crystal, symmetry, case, method, result
ZrHfC2, P4/mmm, on the lattice of ZrTaC2, DFT-PBEsol, average distance from each atom to its closest neighbor 2.265 Å; mean distance between the hafnium site and the 6 closest atoms 2.273 Å
Ag2SnY, Fm-3m, on the lattice of YPd2Sn, DFT-PBEsol, average distance from each atom to its closest neighbor 2.899 Å; mean distance between the silver site and the 8 closest atoms 2.899 Å
CNb2Si, P-6m2, on the lattice of W2CSi, DFT-PBEsol, average distance from each atom to its closest neighbor 2.278 Å; mean distance between the niobium site and the 3 closest atoms 2.186 Å
AgBiSe2, R-3m, on the lattice of AgBiS2, DFT-PBEsol, average distance from each atom to its closest neighbor 2.729 Å; mean distance between the selenium site and the 6 closest atoms 2.773 Å
gallium arsenide (GaAs), -, +1.5% shear strain between [110] and [001], DFT-PBEsol, average distance from each atom to its closest neighbor 2.456 Å; smallest first-neighbour distance of gallium 2.456 Å; longest Ga bond length in the first coordination shell 2.471 Å
BaCu2Se2, I4/mmm, "-1.5% biaxial strain in the (001) plane, other dimensions held", DFT-r2SCAN, average distance from each atom to its closest neighbor 2.659 Å; smallest first-neighbour distance of selenium 2.488 Å; longest Se bond length in the first coordination shell 2.488 Å
CSnTi2 MAX phase, P6_3/mmc, "+2% uniaxial strain along [0001], other dimensions held", DFT-PBEsol, average distance from each atom to its closest neighbor 2.340 Å; smallest first-neighbour distance of titanium 2.128 Å; longest Ti bond length in the first coordination shell 2.128 Å
HfZrCO, P3m1, on the lattice of HfZrCN, DFT-PBEsol, average distance from each atom to its closest neighbor 2.266 Å; mean distance between the oxygen site and the 6 closest atoms 2.348 Å
B2 CoAl, Pm-3m, "+1.6% biaxial strain in the (001) plane, other dimensions held", DFT-PBEsol, average distance from each atom to its closest neighbor 2.471 Å; smallest first-neighbour distance of aluminum 2.471 Å; longest Al bond length in the first coordination shell 2.471 Å
antiperovskite BrK3O, -, on the lattice of K3AuO, DFT-r2SCAN, average distance from each atom to its closest neighbor 2.831 Å; mean distance between the bromine site and the 12 closest atoms 3.697 Å
2H-SnS2, P-3m1, "+1.5% biaxial strain in the (0001) plane, other dimensions held", PBE+D3(BJ), average distance from each atom to its closest neighbor 2.599 Å; smallest first-neighbour distance of tin 2.599 Å; longest Sn bond length in the first coordination shell 2.599 Å
B1 sodium bromide, -, "+2% uniaxial strain along [001], other dimensions held", DFT-r2SCAN, average distance from each atom to its closest neighbor 2.966 Å; smallest first-neighbour distance of sodium 2.966 Å; longest Na bond length in the first coordination shell 3.025 Å
rutile-type magnesium hydride, -, "+1% uniaxial strain along [110], other dimensions held", DFT-PBEsol, average distance from each atom to its closest neighbor 1.935 Å; smallest first-neighbour distance of magnesium 1.926 Å; longest Mg bond length in the first coordination shell 1.955 Å
GaInN2, R-3m, on the lattice of ScInN2, DFT-PBEsol, average distance from each atom to its closest neighbor 2.250 Å; mean distance between the gallium site and the 6 closest atoms 2.217 Å
calcium molybdate (CaMoO4), I4_1/a, on the lattice of SrMoO4, DFT-PBEsol, average distance from each atom to its closest neighbor 1.915 Å; mean distance between the calcium site and the 8 closest atoms 2.569 Å
C2TaZr, P-6m2, on the lattice of ZrWC2, DFT-PBEsol, average distance from each atom to its closest neighbor 2.219 Å; mean distance between the tantalum site and the 6 closest atoms 2.198 Å
PtSc, Pm-3m, on the lattice of ScRu, DFT-PBEsol, average distance from each atom to its closest neighbor 2.742 Å; mean distance between the platinum site and the 8 closest atoms 2.742 Å
TiZn3, Fm-3m, -, DFT-PBEsol, average distance from each atom to its closest neighbor 2.639 Å; length of lattice vector a 6.094 Å; mean distance between the zinc site and the 12 closest atoms 2.775 Å
lanthanum oxyselenide (La2O2Se), P-3m1, "+2.25% uniaxial strain along [0001], other dimensions held", DFT-PBEsol, average distance from each atom to its closest neighbor 2.565 Å; smallest first-neighbour distance of oxygen 2.421 Å; longest O bond length in the first coordination shell 2.421 Å
zincblende zinc oxide, -, "+2.4% biaxial strain in the (001) plane, other dimensions held", DFT-PBEsol, average distance from each atom to its closest neighbor 2.006 Å; smallest first-neighbour distance of zinc 2.006 Å; longest Zn bond length in the first coordination shell 2.006 Å
Pt3In, Pm-3m, on the lattice of Ag3In, DFT-PBEsol, average distance from each atom to its closest neighbor 2.926 Å; mean distance between the platinum site and the 12 closest atoms 2.926 Å
C3HfTi2, I4/mmm, on the lattice of Ti2VC3, DFT-PBEsol, average distance from each atom to its closest neighbor 2.058 Å; mean distance between the hafnium site and the 6 closest atoms 2.135 Å
Pd2ScSn, Fm-3m, on the lattice of YPd2Sn, DFT-PBEsol, average distance from each atom to its closest neighbor 2.898 Å; mean distance between the scandium site and the 8 closest atoms 2.898 Å
rock-salt BaS, Fm-3m, "+1% biaxial strain in the (001) plane, other dimensions held", DFT-r2SCAN, average distance from each atom to its closest neighbor 3.211 Å; smallest first-neighbour distance of barium 3.211 Å; longest Ba bond length in the first coordination shell 3.243 Å
zinc-blende AlAs, F-43m, "+3% uniaxial strain along [110], other dimensions held", DFT-PBEsol, average distance from each atom to its closest neighbor 2.473 Å; smallest first-neighbour distance of arsenic 2.473 Å; longest As bond length in the first coordination shell 2.495 Å
LaNi2P2, I4/mmm, on the lattice of CaNi2P2, DFT-PBEsol, average distance from each atom to its closest neighbor 2.387 Å; mean distance between the lanthanum site and the 16 closest atoms 2.994 Å
epsilon-ZrH2, I4/mmm, "-3.6% uniaxial strain along [100], other dimensions held", DFT-PBEsol, average distance from each atom to its closest neighbor 2.026 Å; smallest first-neighbour distance of hydrogen 2.026 Å; longest H bond length in the first coordination shell 2.222 Å
O4SiSn, I-4, on the lattice of GeSiO4, DFT-PBEsol, average distance from each atom to its closest neighbor 1.684 Å; mean distance between the tin site and the 4 closest atoms 1.942 Å
AuY, Pm-3m, on the lattice of MgY, DFT-PBEsol, average distance from each atom to its closest neighbor 3.255 Å; mean distance between the gold site and the 8 closest atoms 3.255 Å
Al2LiRh, Fm-3m, on the lattice of LiRhGa2, DFT-PBEsol, average distance from each atom to its closest neighbor 2.594 Å; mean distance between the aluminum site and the 8 closest atoms 2.594 Å
CuAu-I AlAs2Ga, -, "+1.6% uniaxial strain along [001], other dimensions held", DFT-PBEsol, average distance from each atom to its closest neighbor 2.467 Å; smallest first-neighbour distance of arsenic 2.467 Å; longest As bond length in the first coordination shell 2.468 Å
clausthalite (lead selenide), -, "-3% uniaxial strain along [001], other dimensions held", DFT-PBEsol, average distance from each atom to its closest neighbor 2.960 Å; smallest first-neighbour distance of lead 2.960 Å; longest Pb bond length in the first coordination shell 3.052 Å